cubic Cu3NbS4 (P-43m), same cell size and shape as Cu3VS4 | PBEsol | me*: 1.19 m_0
trigonal AlBN2 (P3m1), -2% isotropic strain within the (0001) plane | PBEsol | me*: 0.49 m_0
monoclinic CaVAsO6 (Cm), (001) in-plane biaxial strain of +1%, no out-of-plane cell relaxation | r2SCAN (remark: doubtful) | me*: 4.73 m_0
KLaHfTiO6 (F-43m) | PBEsol (remark: doubtful) | me*: 0.60 m_0
cubic Cs4ZnCl6 (Im-3m) | TPSS | me*: 0.52 m_0
monoclinic HfO2 (P21/c), -2% biaxial strain in the (001) plane | PBE | me*: 1.53 m_0
W3MoO12 (Pmm2) | PBEsol (remark: doubtful) | me*: 0.23 m_0
trigonal CsRbZrF6 (P-3m1), uniaxial [1-100] strain of -1.5% | PBEsol (remark: doubtful: the result may have an error that comes from the set-up or the analysis) | me*: 4.56 m_0
monoclinic Sn4S2TeSe (Pm) | optB88-vdW | me*: 0.32 m_0
K2HfF6 (C2/c), +2% biaxial strain in the (001) plane | PBEsol (remark: doubtful) | me*: 3.02 m_0
InAlO3 (R3c), on the lattice of BiAlO3 | AM05 | me*: 0.24 m_0
tetragonal CdSn2ZnO4 (P4mm), under 3 GPa | LDA (remark: doubtful) | me*: 0.98 m_0
monoclinic TaVO5 (P21/m) | PBEsol (remark: doubtful) | me*: 3.19 m_0
GaTe, two-dimensional (2D) nanosheet | PBE | me*: 0.31 m_0
monoclinic Zr3Si3N8 (Pm) | PBE (remark: doubtful) | me*: 0.77 m_0
tetragonal InGa2P3 (I-4m2), [100]–[001] shear strain: +2.25% | PBEsol | me*: 0.10 m_0
tetragonal SrAl2ZrO6 (I-42m), under 10 GPa | PBEsol | me*: 1.16 m_0
monoclinic ordered Ga0.8Al0.2As (Cm), uniaxial [010] strain of +2% | GLLB-SC | me*: 0.04 m_0
cubic KNaZn2F6 (Fm-3m) | PBE | me*: 0.45 m_0
AlSbO4 (P3121), at 6 GPa | PBE | me*: 0.41 m_0
Ag2LiScCl6 (Fm-3m) | MS2 | me*: 0.39 m_0
HfZr3O8 (Amm2) | PBE | me*: 0.85 m_0
monoclinic HfPtS4 (P2/m) | rev-vdW-DF2 | me*: 0.42 m_0
monoclinic Al4PAs2Sb (Pm), uniaxial [001] strain of +1.6% | PBEsol | me*: 0.24 m_0